Computed values

Within PBEsol, a (100) slab of GdScSb (P4/nmm) (8.6 Å film) is found to have a γ_surf of 1.22 J m⁻². A neutral O vacancy (4-fold site) in ZnSiO3 (Pnma) (40-atom cell) was studied in r2SCAN, where its average nearest-neighbor outward relaxation at the defect site equals -0.127 Å and its maximum change in position of a host atom equals 0.605 Å. The (11-20) surface of RuNi2Cu2 (R-3m) (8.9 Å film) was studied in HSE06 (remark: doubtful: it includes the strain energy of another functional's geometry), where its γ_surf equals 2.18 J m⁻². CrMo2Co5 (Cmmm) was studied in r2SCAN (remark: doubtful), where its average nearest-neighbor distance around Mo (CN = 12) equals 2.566 Å.